Simulation summary

Within LAK on r²SCAN geometries, a Zn atom (bonded to 4 O; 3.05 Å from the defect) at interstitial H (charge -1; as H on metal; nearest metals In at 1.8 Å, Zn at 2.3 Å, In at 2.8 Å, Zn at 3.0 Å and Zn at 3.1 Å) in amorphous phase of In-Ga-Zn-O with 4:2:3 cation stoichiometry (remark: such values missed their lab check; a learned potential made the glass; usually not the lowest form at this charge) is found to have a quadrupole coupling C_Q of ⁶⁷Zn of 30.2 MHz.
A Zn atom (bonded to 4 O; 3.07 Å from the defect) at interstitial H (charge -1; as a hydroxyl; nearest metals Ga at 2.4 Å, Ga at 2.4 Å, Zn at 2.6 Å, Zn at 3.1 Å and Zn at 3.1 Å) in a-InGaZnO4 was studied in HSE06 on r²SCAN geometries (remark: such values missed their lab check; a learned potential made the glass; metals trap two of the electrons, and in HSE06 such forms are almost never as stable as charge +1; includes a lasting rearrangement of the glass), where its quadrupole coupling C_Q of ⁶⁷Zn equals 33.6 MHz.
A Zn atom (bonded to 4 O; to 5 O without the defect; 2.21 Å from the defect) at an O vacancy (charge +2; the missing O was bonded to 1 In and 3 Zn; nearest metals Zn at 2.2 Å, Zn at 2.6 Å, In at 2.7 Å, Zn at 2.7 Å and Zn at 3.3 Å) in amorphous phase of In-Ga-Zn-O with 3:1:1 cation stoichiometry was studied in LAK on r²SCAN geometries (remark: such values missed their lab check; a learned potential made the glass), where its quadrupole coupling C_Q of ⁶⁷Zn equals 32.2 MHz.
A Zn atom (bonded to 4 O; 2.98 Å from the defect) at interstitial H (charge -1; as a hydroxyl; nearest metals Zn at 2.0 Å, Zn at 2.2 Å, Zn at 2.6 Å, In at 2.6 Å and Zn at 2.7 Å) in amorphous In-Zn-O with In:Zn = 1:3 was studied in r²SCAN (remark: such values missed their lab check; a learned potential made the glass; it may ionize in a larger cell; metals trap two of the electrons, and in HSE06 such forms are almost never as stable as charge +1), where its quadrupole coupling C_Q of ⁶⁷Zn equals 32.8 MHz and its field-gradient asymmetry η equals 0.44.